First-principles data

Q: What does GGA-PBEsol give for Zn3BeS4 (P-43m, no. 215) (uniaxial strain ∥ [001]: +0.8%)?
A: The strain energy per atom is 0.224 meV per atom and the applied uniaxial stress (σ > 0 for tension) is 0.577 GPa.

Task: estimate the GGA-PBEsol result for ordered Mg0.125Zn0.875O (P3m1, no. 156) (-3% (0001) biaxial strain).
Answer: strain energy per atom 14.50 meV per atom and average in-plane stress (tensile positive) -6.665 GPa

Task: estimate the r²SCAN result for rhombohedral perovskite GaLaO3 (uniaxial strain ∥ [1-100]: +3.6%) (remark: without LO-TO splitting).
Answer: highest Γ-point phonon frequency 698 cm⁻¹

Q: What does PET-OMat-S (machine-learned potential) give for MgHfNiZn (F-43m)?
A: The lowest q = 0 optical phonon frequency ν_opt (minus sign if imaginary) is 115.7 cm⁻¹.

Q: What does HSE give for ZnCd2HgS4 (P-42m)?
A: The calculated Eg is 1.77 eV.

Q: What does GGA-PBEsol give for FeSi (Pm-3m, no. 221)?
A: The average DOS within approximately ±0.2 eV of the Fermi level is 0.353 states/eV per atom and the mean Fermi speed is 1.659 10⁵ m/s.

Task: estimate the r²SCAN result for NiAlF6 (C2/m) (remark: doubtful: it includes the strain energy of another functional's geometry).
Answer: ΔHf -2.80 eV/atom

Task: estimate the r²SCAN result for Hg2Zn4S3Se3 (P3m1).
Answer: directional harmonic mean hole mass ⟨1/mh*⟩⁻¹ 0.299 m0